DFT results

- LaMg2Ag4 [I4/mmm]: r2SCAN intensity reflection coefficient at 450 nm 57 %, intensity reflection coefficient at 550 nm 67 %, intensity reflection coefficient at 633 nm 67 %, intensity reflection coefficient at 650 nm 67 %